DFT results

According to r2SCAN meta-GGA, Ti3Ni2Ga4 (space group C2/m) has a zz component of the Ni electric-field-gradient tensor in its principal axis system of 1.68 ×10²¹ V/m², a nickel electric field gradient (EFG) asymmetry parameter of 0.33, a Ni quadrupolar coupling magnitude of 6.57 MHz and a highest zero-field quadrupole resonance frequency of the Ni nuclei of 3.34 MHz.

At the r2SCAN meta-GGA level, InAu6Ba2Ge (space group C2/m, No. 12) shows a zz component of the Ba electric-field-gradient tensor in its principal axis system of 2.44 ×10²¹ V/m², a barium electric field gradient (EFG) asymmetry parameter of 0.28, a Ba quadrupolar coupling magnitude of 13.9 MHz, a highest zero-field quadrupole resonance frequency of the Ba nuclei of 7.04 MHz, a zz component of the In electric-field-gradient tensor in its principal axis system of 9.59 ×10²¹ V/m² and an indium electric field gradient (EFG) asymmetry parameter of 0.49.

At the r2SCAN meta-GGA level, Al3Ru4Ge (space group Pmmm, No. 47) shows a zz component of the Ge electric-field-gradient tensor in its principal axis system of -2.65 ×10²¹ V/m², a germanium electric field gradient (EFG) asymmetry parameter of 0.61, a Ge quadrupolar coupling magnitude of 12.5 MHz and a highest zero-field quadrupole resonance frequency of the Ge nuclei of 2.03 MHz.

At the r2SCAN meta-GGA level, Co5Ca2Si4 (space group Fmmm, No. 69) shows a zz component of the Ca electric-field-gradient tensor in its principal axis system of 1.89 ×10²¹ V/m², a calcium electric field gradient (EFG) asymmetry parameter of 0.62, a Ca quadrupolar coupling magnitude of 1.86 MHz, a highest zero-field quadrupole resonance frequency of the Ca nuclei of 0.383 MHz, a zz component of the Si electric-field-gradient tensor in its principal axis system of -4.09 ×10²¹ V/m² and a silicon electric field gradient (EFG) asymmetry parameter of 0.99.